Computed values

## NiS in P-3m1, No. 164, neutral nickel monovacancy, 36-atom cell, S-rich
PET-OMat-S (machine-learned potential) results
formation enthalpy: -0.54 eV

## Ta6C2N in P312, No. 149, neutral carbon monovacancy (site 2 of 2), 27-atom cell, from the pure elements
PET-OMAD-S (machine-learned potential) results
formation enthalpy: 2.56 eV

## Sb6SSe4Te4 in Cm, neutral S interstitial, 30-atom cell, from the pure elements
r2SCAN+D4 results
remark: doubtful: it includes the strain energy of another functional's geometry
formation enthalpy: 1.03 eV

## beta-Si3N4 in P63/m, neutral O interstitial, 28-atom cell, Si-rich
SevenNet-l3i5 (machine-learned potential) results
formation enthalpy: 1.84 eV

## ZnCdSeTe in P3m1, No. 156, neutral selenium monovacancy, 36-atom cell, from the pure elements
PBE+D3(BJ) results
remark: doubtful: it includes the strain energy of another functional's geometry
formation enthalpy: 3.00 eV

## CuP2 in P21/c, No. 14, neutral copper monovacancy, 24-atom cell, P-rich
RPBE results
remark: doubtful: it includes the strain energy of another functional's geometry
formation enthalpy: 0.42 eV

## Ti4ZnSnN2 in P-6m2, neutral Ti interstitial, 32-atom cell, from the pure elements
DFT-LDA results
formation enthalpy: 0.80 eV

## ferroelectric NbLiO3 in R3c, No. 161, neutral lithium interstitial, 40-atom cell, from the pure elements
DFT-LDA results
remark: doubtful: it includes the strain energy of another functional's geometry
formation enthalpy: -1.08 eV

## PbSnTe2 in P-1, neutral Sn-on-Pb antisite, 32-atom cell, from the pure elements
r2SCAN meta-GGA results
remark: doubtful: it includes the strain energy of another functional's geometry
formation enthalpy: 0.53 eV

## K2Sb2HfS6 in P-3, neutral S interstitial, 33-atom cell, from the pure elements
DFT-LDA results
remark: doubtful: it includes the strain energy of another functional's geometry
formation enthalpy: 0.44 eV

## TiNb2Sr3O9 in P-3m1, No. 164, neutral niobium on the strontium site (site 1 of 2), 30-atom cell, from the pure elements
DFT (PBE) results
remark: doubtful: it includes the strain energy of another functional's geometry
formation enthalpy: 6.30 eV

## B1 ZrN, neutral zirconium monovacancy, 32-atom cell, N-rich
PET-OMAD-S (machine-learned potential) results
formation enthalpy: -0.31 eV

## Al5InSb6 in C222, No. 21, neutral aluminum interstitial, 24-atom cell, from the pure elements
DFT (PBEsol) results
formation enthalpy: 2.03 eV

## SnInNb6 in Pm-3, No. 200, neutral indium on the tin site, 32-atom cell, from the pure elements
PET-OMAD-S (machine-learned potential) results
formation enthalpy: 0.83 eV

## B1 PbS, neutral interstitial oxygen, 32-atom cell, Pb-rich
PW91 results
formation enthalpy: -0.41 eV

## Zn3S2Se in Cm, neutral Zn vacancy (site 1 of 6), 36-atom cell, from the pure elements
DFT-LDA results
remark: doubtful: it includes the strain energy of another functional's geometry
formation enthalpy: 4.00 eV